Simulation summary

hybrid DFT (HSE06) gives TaHfSi [P4/nmm] a lowest zone-center optical phonon frequency (negative if imaginary) of 103.1 cm^-1.
DFT (r2SCAN) predicts that Ga<sub>2</sub>In<sub>3</sub>P<sub>3</sub>Sb<sub>2</sub> [R3m] (uniaxial strain ∥ [1-100]: +3%, transverse dimensions constant) has a lowest zone-center optical phonon frequency (negative if imaginary) of 28.82 cm^-1.
SevenNet-l3i5 (machine-learned potential) predicts that AlFeCo<sub>2</sub> [Fm-3m] (-3.6% [001] uniaxial strain) has a lowest zone-center optical phonon frequency (negative if imaginary) of 190.1 cm^-1.
N12 gives ZnIrBa<sub>2</sub>N [P4/mmm] (+1% [110] uniaxial strain) a lowest zone-center optical phonon frequency (negative if imaginary) of -42.02 cm^-1.
DFT (r2SCAN) predicts that Cr<sub>3</sub>V<sub>2</sub> [I4/mmm] ((110) in-plane biaxial strain of +0.5%) has a lowest zone-center optical phonon frequency (negative if imaginary) of 126.8 cm^-1.
DFT (r2SCAN) gives MnP-type nickel monosilicide ((100) in-plane biaxial strain of +2%) a lowest zone-center optical phonon frequency (negative if imaginary) of 148.6 cm^-1.
DFT (r2SCAN) gives Mo<sub>5</sub>Zr [P4/mmm] a lowest zone-center optical phonon frequency (negative if imaginary) of 90.63 cm^-1.
DFT-PBEsol gives ZnSeF [C2] (+2.4% biaxial strain in the (001) plane) a lowest zone-center optical phonon frequency (negative if imaginary) of 43.89 cm^-1.